{"formula": "potassium tantalate (KTaO3)", "sg": "Pm-3m", "case": "-1% isotropic strain within the (110) plane", "xc": "PBEsol", "remark": "doubtful", "orientationally averaged effective hole mass (harmonic average) [m_e]": 1.436}
{"formula": "C4H9NO2Se", "sg": "P-1", "xc": "r²SCAN+D3(BJ)-ATM", "computed VBM–CBM gap [eV]": 4.3}
{"formula": "TaCu", "sg": "Pm-3m", "xc": "PBEsol", "V/N [Å³ per atom]": 15}
{"formula": "FeTi2Ge2", "sg": "P4/mbm", "xc": "SevenNet-0 (machine-learned potential)", "bulk modulus K [GPa]": 111}